Formula & Case & Method & Remark & Result \\
\hline
NH2/NH-terminated β-Si3N4(0001) (6.0 NH2 nm⁻², 6.0 NH nm⁻²) & band of the twist of NH2 bonded to Hf and Si (mixed with the wag of NH2 bonded to Hf and Si; 2 modes per cell) at the reacting site after the step N-H* + HfCl4 → N-HfCl3* + HCl, lateral cell size 1.5 nm² & r²SCAN+rVV10 & not checked against measurements; the product may have lower forms & infrared intensity (per cell, field normal to the surface) 14 km/mol \\
AlN(10-10) slab with a single H adsorbed on every top-layer N and a single NH2 on every top-layer Al & band of the Al-N stretch of NH2 bonded to Al and Hf (2 modes per cell) at the reacting site after the step N-H* + N-Hf(NH2)3* → (N)2Hf(NH2)2* + NH3 (earlier: HfCl4 binds at N-H and loses Cl as HCl, then NH3 replaces the grafted group's Cl with NH2, releasing HCl (three times)), lateral cell size 0.9 nm² & rev-vdW-DF2 & not checked against measurements; the product may have lower forms & infrared intensity (per cell, field normal to the surface) 4.8 km/mol \\
α-cristobalite SiO2(101) surface with 4.9 single silanol groups per nm² & band of the bend of OH bonded to Si (mixed with the Si-O stretch of OH bonded to Si; motion of the slab's own bonds; 3 modes per cell) at the reacting site after the step O-H* + HfI4 → O-HfI3* + HI, lateral cell size 1.6 nm² & HSE06-D3(BJ) & not checked against measurements; the product may have lower forms; less sure, as it couples to atoms that were held & infrared intensity (per cell, field normal to the surface) 160 km/mol \\
adsorbate-free Ru(0001) & band of the O-C stretch of CH3 bonded to O (one mode per cell) at the reacting site before the step OMe* → H2C=O* + H* (earlier: OMe is adsorbed alone), lateral cell size 1.0 nm² & DFT-PBEsol & not checked against measurements & infrared intensity (per cell, field normal to the surface) 45 km/mol \\
(0001)-oriented α-Al2O3 with a hydroxylated surface (15.3 bridging OH sites/nm²) & band of the O-H stretch of hydrogen-bonded OH bonded to two Al (the lower in wavenumber of 2 such; one mode per cell) at the reacting site after the step O-H* + SiPh(OMe)3 → O-SiPh(OMe)2* + MeOH, lateral cell size 1.4 nm² & DFT-PBEsol & not checked against measurements; the product may have lower forms; rough, from few k-points & infrared intensity (per cell, summed over both in-plane directions) 310 km/mol \\
bare GaN(10-10) & band of the antisymmetric Ga-N stretch of N bonded to three Ga and Mo (the highest in wavenumber of 3 such; one mode per cell) at the reacting site after the step MoO2Cl2 → MoO2Cl* + Cl*, lateral cell size 1.0 nm² & DFT-PBEsol & not checked against measurements; the product may have lower forms; rough, from few k-points & infrared intensity (per cell, summed over both in-plane directions) 600 km/mol \\
otherwise hydrogen-saturated 2×1 silicon (001) surface & band of the bend of SiH bonded to Ge and two Si (2 modes per cell) at the reacting site after the step Ge2H6(g) → Ge2H5* + H* (at the two atoms of one dimer (bare Si and bare Ge)), lateral cell size 2.4 nm² & DFT-PBEsol & not checked against measurements; the product may have lower forms & infrared intensity (per cell, field normal to the surface) 28 km/mol \\
bare Cu(110) & band of the symmetric Si-C stretch of CH3 bonded to Si (one mode per cell) at the reacting site after the step SiMe3(NMe2) → SiMe3* + NMe2*, 1.1 nm² cell & r²SCAN+rVV10 & not checked against measurements; the product may have lower forms & infrared intensity (per cell, field normal to the surface) 7.1 km/mol \\
bare Mo(110) & band of the C-H stretch of CH3 bonded to Al and Mo (the lower in wavenumber of 2 such; one mode per cell) at the reacting site after the step AlHMe2 → AlMe2* + H*, 1.1 nm² cell & r²SCAN+rVV10 & not checked against measurements; the product may have lower forms & infrared intensity (per cell, field normal to the surface) 2.5 km/mol \\
amorphous InGaZnO4 with a surface OH density of 6.9 nm⁻² & band of the bend of OH bonded to two Zn (the higher in wavenumber of 2 such; one mode per cell) at the reacting site before the step O-H* + Si(OEt)4 → O-Si(OEt)3* + EtOH, lateral cell size 1.2 nm² & r²SCAN+rVV10 & not checked against measurements; one small patch, and a learned potential made the glass & infrared intensity (per cell, field normal to the surface) 0.9 km/mol \\
adsorbate-free Rh(111) & band of the C-C stretch of CH bonded to two C and Rh (mixed with the bend of CH bonded to two C and Rh; skeletal bend at CH bonded to two C and Rh; the 3rd highest in wavenumber of 3 such; one mode per cell) at the reacting site after the step RuCp2 → Ru(C5H5)* + C5H5*, lateral cell size 1.0 nm² & DFT-PBEsol & not checked against measurements; the product may have lower forms & infrared intensity (per cell, field normal to the surface) 0.0 km/mol \\
amorphous HfO2 with 6.7 OH per nm² & band of the bend of OH bonded to two Hf (the highest in wavenumber of 4 such; one mode per cell) at the reacting site before the step O-H* + HfCl4 → O-HfCl3* + HCl, 1.2 nm² cell & DFT-PBEsol & not checked against measurements; one small patch, and a learned potential made the glass & infrared intensity (per cell, field normal to the surface) 9.8 km/mol \\
adsorbate-free Ir(111) & band of the antisymmetric deformation of CH3 bonded to N (mixed with the umbrella of CH3 bonded to N; the higher in wavenumber of 2 such; 16 modes per cell) at the reacting site after the step Hf(NMe2)4 → Hf(NMe2)3* + NMe2*, lateral cell size 1.0 nm² & DFT-PBEsol & not checked against measurements; the product may have lower forms & infrared intensity (per cell, field normal to the surface) 15 km/mol \\
clean anatase TiO2(101) & band of the symmetric Mo-O stretch of O bonded to Mo and Ti (one mode per cell) at the reacting site after the step MoO2Cl* → MoO2* + Cl* (earlier: MoO2Cl2 dissociates at its bond to Cl), lateral cell size 1.2 nm² & DFT-PBEsol & not checked against measurements; the product may have lower forms & infrared intensity (per cell, field normal to the surface) 76 km/mol \\
2×1 reconstruction of clean Si0.25Ge0.75(001) & band of the twist of SiH2 bonded to C and Si (mixed with the bend of SiH bonded to two Ge and Si; rock of CH3 bonded to Si; one mode per cell) at the reacting site after the step SiH3CH3(g) → SiH2CH3* + H* (at the two atoms of one dimer (bare Si and bare Si)), lateral cell size 2.5 nm² & DFT-PBEsol & not checked against measurements; the product may have lower forms & infrared intensity (per cell, field normal to the surface) 0.0 km/mol \\
zinc-blende ZnS(110), with one H2S for each top Zn, a third of them split into SH and H & band of the less bonded S-H stretch of hydrogen-bonded SH2 bonded to Zn (one mode per cell) at the reacting site before the step S-H* + SiMe3(NMe2) → S-SiMe3* + HNMe2, 1.2 nm² cell & DFT-PBEsol & not checked against measurements; rough, from few k-points & infrared intensity (per cell, summed over both in-plane directions) 280 km/mol \\